compound; space group; functional; E_pin(p-type) − E_VBM [eV]; n-type pinning energy below the CBM [eV]
tetragonal Mg2ZnBeSe4; #82; the study of doping limits (r2SCAN, against HSE06's band edges); 0.00; 0.39
needle-like strontium hafnium selenide; -; the study of doping limits (r2SCAN+rVV10, against HSE06's band edges); -0.82; -0.77